Calculations on Cl bound to a monovacancy in cubic Fe (Im-3m, cubic) (ferromagnetic host with equilibrated vacancies, in 1 bar HCl + 1 bar H2, compound phases excluded) with RPBE (remark: not checked against measurements) yield a common logarithm of the equilibrium Cl-to-host atom ratio in solid solution at 100 °C of -51.1, a common logarithm of the equilibrium Cl-to-host atom ratio in solid solution at 400 °C of -29.7 and a common logarithm of the equilibrium Cl-to-host atom ratio in solid solution at 800 °C of -19.6.
With r²SCAN+rVV10, we obtain for the band of the bend of OH bonded to Si (mixed with the Si-O stretch of OH bonded to Si; the lower in wavenumber of 2 such; one mode per cell) at the reacting site after the step O-HfCl3* + H2O2 → O-HfCl2(OOH)* + HCl (earlier: HfCl4 binds at O-H and loses Cl as HCl) on (101) surface of α-cristobalite SiO2 with 4.9 Q³ silanols/nm² (lateral cell size 1.6 nm²) (remark: the product may have lower forms) a band composition (share of the assigned motion) of 68 %.
With r2SCAN, we obtain for P42/nmc-phase ZrO2 with 3.12% Mg cation substitution, charge-compensated by vacancies on 1.56% of O sites, plus uncompensated vacancies on another 3.12% of O sites (zero external stress, random alloy modelled by one Zr31MgO61 SQS) (remark: the same calculation in r2SCAN+rVV10 missed its lab check) a mean strain-clamped static permittivity, electronic plus ionic of 55.0, a lowest principal static κ at fixed strain of 19.9, an intermediate principal value of the clamped static dielectric tensor of 70.4 and a largest principal low-frequency dielectric constant, clamped (fixed strain) of 74.8.
Calculations on an added O atom (bonded to 1 Hf at 2.07 Å and 4 Ta at 2.16 to 2.64 Å; 0.9 Å outside the electrode's outer plane) at O on N's site (0.9 Å outside the electrode's outer plane) in a stack of TaN(001)–amorphous HfO2–TaN(001) junction with O added at an areal density of 4.8 nm⁻² with r²SCAN ΔSCF (remark: atoms' shifts narrowly missed their lab check; one small model of the interface; the stack has a lower, rebuilt form; the oxide's binding energies are probably too high) yield a Fermi-level-referenced O 1s binding energy (calibrated with one measured line) of 531.07 eV.
Calculations on a 2-atom Cu cluster on Si(111), with one CH3 on each top Si atom (lowest form found, unreacted with the surface) with rev-vdW-DF2 (remark: the same calculation in r2SCAN+rVV10 missed its lab check; an atom lies within the surface; may include a change of the surface itself; the lowest form lies wholly beneath the top layer; a much lower form may have been missed; the flat form isn't level) yield an energy gain per atom on clustering of isolated adatoms (positive if clustering is favourable) of 0.03 eV, an adatom detachment energy (one atom, final state an isolated adatom) of 0.07 eV, an energy per metal atom referenced to the bulk phase of the metal of 1.83 eV and an Eb/n relative to isolated gas-phase atoms (positive = bound) of 1.76 eV.
With TASK, we obtain for oxygen vacancy (V_O) close to the interface between amorphous La2O3 and amorphous SiO2 (5.8 Å from interface 2 in a-La2O3, coordinated by 3 La) (remark: one site in one model; shallow levels aren't counted; a lower structure may be missing) an equilibrium trap charge state with EF at Ev of a-La2O3 of 2 e and a stable charge state with the Fermi level at the conduction band minimum of a-La2O3 of 0.00 e.
Calculations on tetragonal (P42/nmc) HfO2 with Sr on 3.12% of the cation sites and W on 3.12% of the cation sites (stress-free, one quasi-random Hf30SrWO64 cell) with HSE06 on r²SCAN+rVV10 geometries (remark: not checked against measurements; the tetragonal cell is distorted, and is tetragonal only on average) yield a shift of the highest occupied level from its position in the polar Pca2_1 phase, using anion alignment of -0.15 eV and a ΔE_CBM vs polar Pca21 phase (anion alignment) of 0.45 eV.
Calculations on an O atom (bonded to 1 Ga and 2 Zn at 1.83 to 1.99 Å) in a-InGaZnO (In:Ga:Zn = 1:3:6) (quenched structure 8, no defects) with r2SCAN (remark: such values missed their lab check; a learned potential made the glass) yield a C_Q(¹⁷O) of 4.07 MHz and an EFG asymmetry parameter η of 0.75.